Within PET-MAD-S 1.6 (machine-learned potential), ScCuGa2 in R-3m (remark: without LO-TO splitting) is found to have a top zone-centre optical mode of 246 cm-1.
Within PET-MAD-S 1.6 (machine-learned potential), TlInS in Cmcm (using the KInS cell parameters) (remark: without LO-TO splitting) is found to have a top zone-centre optical mode of 198 cm-1.
Within SevenNet-l3i5 (machine-learned potential), Lu2AsO2 in I4/mmm (remark: without LO-TO splitting) is found to have a top zone-centre optical mode of 580 cm-1.
LiRhF4 in Cmmm was studied in r2SCAN+D3(BJ) (remark: without LO-TO splitting), where its top zone-centre optical mode equals 578 cm-1.
TaAlRu4 in F-43m was studied in DFT (r2SCAN) (remark: without LO-TO splitting), where its top zone-centre optical mode equals 354 cm-1.
Within DFT (PBEsol), ordered BeZnTe0.5Se1.5 in Pm (ε_biax = -2% in the (100) plane) (remark: without LO-TO splitting) is found to have a top zone-centre optical mode of 521 cm-1.
Within EAM (force field), WPd3 in I4/mmm (remark: without LO-TO splitting) is found to have a top zone-centre optical mode of 195 cm-1.
Within DFT (r2SCAN), ZrNbGe2Sb2 in P4mm (-3% biaxial strain in the (001) plane) (remark: without LO-TO splitting) is found to have a top zone-centre optical mode of 247 cm-1.
Within DFT (r2SCAN), ordered In0.6Al0.4P0.6Sb0.4 in R3m (remark: without LO-TO splitting) is found to have a top zone-centre optical mode of 429 cm-1.
Within DFT (PBEsol), RbKAgRhH6 in P3m1 (remark: without LO-TO splitting) is found to have a top zone-centre optical mode of 1828 cm-1.
Ca2Pd3Si in R-3m was studied in HISS (remark: without LO-TO splitting), where its top zone-centre optical mode equals 262 cm-1.
Ni2CuGa in P4/mmm (+6.75% shear deformation between [110] and [001]) was studied in hybrid DFT (HSE06) (remark: without LO-TO splitting), where its top zone-centre optical mode equals 292 cm-1.